crystal, space group, system, functional, result
SrLaAuO3, Cmcm, electrons, r2SCAN + SOC, highest power factor over relaxation time (300 K) 12 ×10¹⁰ W/(m K² s); highest power factor over relaxation time (600 K) 23 ×10¹⁰ W/(m K² s); highest power factor over relaxation time (900 K) 33 ×10¹⁰ W/(m K² s)
As4BeSi2Zn, "I-4, no. 82", mobile holes (h⁺), r2SCAN + SOC, highest power factor over relaxation time (300 K) 9.9 ×10¹⁰ W/(m K² s); highest power factor over relaxation time (600 K) 36 ×10¹⁰ W/(m K² s); highest power factor over relaxation time (900 K) 71 ×10¹⁰ W/(m K² s)
pyrochlore F6Hg2Ni2O, -, at a temperature of 300 K, r2SCAN+U, frequency below which heat is carried in 100 nm grains (50%) 53 cm-1; frequency below which heat is carried in 100 nm grains (90%) 295 cm-1
O4WZn, "P21/c, no. 14", electrons as charge carriers, HSE06 + SOC, Seebeck coefficient at 900 K (doping 1e+18 per cm³) -636 μV/K; Seebeck coefficient at 900 K (doping 1e+19 per cm³) -438 μV/K; Seebeck coefficient at 900 K (doping 1e+20 per cm³) -242 μV/K; Seebeck coefficient at 900 K (doping 1e+21 per cm³) -67 μV/K